First-principles data

[ωB97X-D3(BJ)] homogeneous gas reaction in which IrCl₃ oxidatively adds HCl to afford IrHCl₄: entropy of activation at 298 K and 1 bar relative to the separated reactants on the triplet path = -147.7 J/(mol K), ΔZPE‡ relative to separated reactants (triplet path) = 1.3 kJ/mol
[RPBE ΔSCF on r2SCAN+rVV10 geometries] adsorbate-free Ir (111) facet, N atom (bonded to 2 C and Hf, and to Ir of the surface; one of 3 alike) of intact adsorbed HfCp(NMe2)3, coverage 0.98 × 10¹⁴ cm⁻² (remark: not checked against measurements): N 1s XPS chemical shift vs. gas-phase Hf(C5H5)[N(CH3)2]3 (N bonded to 2 C and Hf) after adding the surface's pre-adsorption work function = 1.31 eV
[rev-vdW-DF2] an adlayer of N(CH3)2 on Si-terminated Mo3Si(110), 1.35 nm² cell (remark: not checked against measurements; a forced packing, past saturation): E_f/adsorbate (mean) at 6.7 per nm², gas references CH₄, NH₃ and H₂ = 1.95 eV, E_f/adsorbate (mean) at 7.4 per nm², gas references CH₄, NH₃ and H₂ = 2.31 eV
[DD-RSH-CAM] Si2ON2 (Cmc21), Ba on Si's site (remark: this charge state isn't settled): r_min(Ba–O), charge state q = +3 = 2.29 Å, magnitude of the Ba displacement from its lattice site for defect charge +3 = 2.40 Å, r_min(Ba–O), charge state q = +2 = 2.28 Å, magnitude of the Ba displacement from its lattice site for defect charge +2 = 2.22 Å, r_min(Ba–O), charge state q = +1 = 2.34 Å, magnitude of the Ba displacement from its lattice site for defect charge +1 = 2.27 Å